RhCoO3 (space group R-3, #148) was studied in r2SCAN, where its D_calc equals 7.34 g/cc, its energy relative to competing phases equals 42 meV atom⁻¹ and its cohesive energy per atom equals 4.82 eV/atom.
Within VASP (PBEsol with hybrid band edges), CuGaSe2:Mg,Cl ([Mg] = 10^19 cm⁻³, [Cl] = 10^18.8 cm⁻³) grown at 400 °C (anion share 1, Cu share 1) is found to have an acceptor depth of 0.0408 eV, a log₁₀ of the charge carried by compensating defects in e per cm³ of 19.17 and a supersaturation in energy terms of 0.634 eV.
LuLaS3 (space group Pnma, #62) was studied in r2SCAN, where its magnetic moment per atom equals 0.00 Bohr magnetons per atom.
PtRaP (space group P-6m2, #187) was studied in r2SCAN, where its magnetic moment per atom equals 0.00 Bohr magnetons per atom.
Within r2SCAN+rVV10, AlGaSeS2 (space group P-3m1, #164) is found to have a D_calc of 3.78 g/cc, an energy relative to competing phases of 43 meV atom⁻¹ and a cohesive energy per atom of 4.07 eV/atom.
Hg2PdCl7 (space group P-1) was studied in HSE06, where its calculated E_gap equals 0.81 eV.
Bi2LaO4Br (space group P4/mmm, #123) was studied in HSE06, where its calculated smallest direct gap equals 2.83 eV.
an InBeF5(01-1) slab (space group P-1, #2) (against: InP) was studied in HSE06, with the vacuum from r2SCAN+rVV10, where its ionization energy I from DFT-HSE06 equals 12.24 eV and its EA (HSE06) equals 4.52 eV.
Within r2SCAN, a Sm2SrS2F4(001) slab (space group P4/nmm, #129) is found to have an E_surf of 0.24 J/m2.
Within PBEsol, a silicon (111) surface strained by −1% with hydrogen on two thirds of its sites and SiH3 on the rest is found to have a reaction energy for surface grafting of -0.0355 eV per site.
Within r2SCAN, the (001) surface of KRhGe (space group Pnma) is found to have a work function Φ of 2.99 eV.
HgThAs2O8 (space group I-4, #82) was studied in r2SCAN+rVV10, where its volume per atom equals 12.4 Å^3/atom.
Within r2SCAN, TaO5As (space group Pnma, #62) is found to have a heat of formation of -2.22 eV/atom.
Within r2SCAN, HgRu2Ba2As2 (space group I4/mmm, #139) is found to have a volume per atom of 25.5 Å^3/atom.
MoSi2-type Zr2Pd (space group I4/mmm) was studied in r2SCAN, where its heat of formation equals -0.49 eV/atom.
Within r2SCAN+U, Mn16Ba16O41 (space group C2/m, #12) is found to have a volume per atom of 13.9 Å^3/atom.